LiScNiSn [F-43m]; rVV10; bulk elastic modulus 90 GPa
ordered In₀.₅Al₀.₅Sb [R3m, no. 160]; DFT-LDA; calculated band-gap energy 0.17 eV